DFT results

compound	symmetry	case	functional	result
Fe3Ni	Cmmm	(010) surface, 5.8 Å film	PBEsol	total magnetic moment per atom 2.21 μB per atom
ordered SrSe0.75S0.25	Pm-3m	-	PET-OMat-S+D3(BJ) (machine-learned potential)	speed of sound (shear waves, polycrystal) 2.626 km s⁻¹; Debye characteristic temperature from elastic data 280.9 K